Simulation summary

## Heusler PbMnRh₂
the RPA on a reaction (on r²SCAN's orbitals) results
ΔE_rxn for Mn(s) release (RPA): 0.98 eV per Mn atom